GGA-PBEsol gives Li and Y co-doped wurtzite ZnO (4.17% and 4.17% of cation sites, respectively) (stress-free, one quasi-random Zn44Li2Y2O48 cell) (remark: not checked against measurements) a square of the thickness-mode electromechanical coupling factor kt of 10.5 %.

r2SCAN+rVV10 predicts that one Mo atom on free-standing monolayer 1H-WS2 with two S vacancies, one in each face and as close as they can be (where it lands, in a periodic sheet of 79 atoms) has an E_HOMO vs. vacuum level on the side with the atom of -5.13 eV and a LUMO level, with the atom-side vacuum level as zero of -4.35 eV.

r2SCAN+rVV10 gives SiMe2(NMe2)2 adsorbed on fluorinated monoclinic ZrO2(-111), with 18.0 F per nm² (coverage 0.75 per nm², intact) (remark: the surface is metastable, as it has a lower form; a bond of the surface opens) a Bader net charge on the adsorbed molecule or its fragments of 0.31 e and a vacuum-level change caused by the adsorbate of -2.51 eV.

HISS gives a substitutional Pt dopant in germanium-I (net spin 1 μB at charge +1 and 0 μB at charge 0) (remark: the spin is unsure; such values missed their lab check) an energy released on relaxing charge state +1 from the equilibrium geometry of charge state 0 to its own of 0.11 eV, a mean number of phonons emitted (Huang–Rhys factor) on relaxing in charge state +1 from the charge 0 geometry of 9.5, an effective vibrational energy ħΩ of the charge +1 state along the +1/0 configuration coordinate of 12 meV, an energy released on relaxing charge state 0 from the equilibrium geometry of charge state +1 to its own of 0.13 eV, a mean number of phonons emitted (Huang–Rhys factor) on relaxing in charge state 0 from the charge +1 geometry of 10 and an effective vibrational energy ħΩ of the charge 0 state along the +1/0 configuration coordinate of 12 meV.